B4NZr3 (space group R-3m, no. 166); r2SCAN meta-GGA; shear modulus: 211 GPa; Young's modulus: 492 GPa
thallium tin bromide (TlSn2Br5) (space group I4/mcm, no. 140), (111) facet; r2SCAN+rVV10; surface energy: 0.26 J/m2
K5InSe4 (space group P21/c), (110) surface; r2SCAN+rVV10; surface energy: 0.29 J/m2
antiperovskite BiCa3N (space group Pm-3m, no. 221); HSE06 hybrid DFT; computed band gap: 1.05 eV
Cd2TeS (space group R3m); r2SCAN meta-GGA; volume: 30.0 Å³/atom
BiNOF6 (space group Pa-3); r2SCAN+rVV10; volume: 13.9 Å³/atom
Ag3AsSe4 (space group Pmn2_1, no. 31), (010) facet; r2SCAN+rVV10; ionization potential: 5.32 eV
terbium iron carbide (Tb2Fe17C) (space group C2/m, no. 12); r2SCAN meta-GGA; bulk modulus: 145 GPa
cesium copper oxide (CsCuO) (space group I4/mmm, no. 139), temperature: 300; Boltzmann equation in PET-MAD, on a structure that the potential relaxed and DFT didn't; share of the lattice thermal conductivity that is tunnelling between modes at 300 K by the Boltzmann equation in a learned potential: 12.39 %; share of the heat-carrying phonons' scattering that is by four-phonon collisions at 300 K by the Boltzmann equation in a learned potential: 12.9 %; free path beyond which half of the heat is carried at 300 K by the Boltzmann equation in a learned potential: 13.6 nm; lattice thermal conductivity along a at 300 K by the Boltzmann equation in a learned potential: 1.07 W/(m K); lattice thermal conductivity along b at 300 K by the Boltzmann equation in a learned potential: 1.07 W/(m K); lattice thermal conductivity along c at 300 K by the Boltzmann equation in a learned potential: 1.36 W/(m K)
intermetallic KAu5 (space group P6/mmm, no. 191); phonons alone in PBEsol, at 300 K; mean free path of electrons at 300 K: 19.7 nm
BaBiIO2 (space group I4_1/amd, no. 141); r2SCAN with the gap of HSE06, with independent particles; film's extinction coefficient k at 193 nm: 1.43; film's refractive index n at 193 nm: 2.69
PON (space group Cc); r2SCAN meta-GGA; computed least direct gap: 6.30 eV
NiAs-type magnesium telluride (space group P6_3/mmc, no. 194), (11-20) facet; r2SCAN+rVV10; surface energy: 0.58 J/m2
calcium peroxide (space group C2/c, no. 15); r2SCAN+rVV10; bulk modulus: 102 GPa
BClGeO3 (space group P2_13, no. 198); HSE06 hybrid DFT; formation energy: -1.88 eV/atom
Cu2MgO4 (space group Pca21); r2SCAN meta-GGA; formation energy: -1.31 eV/atom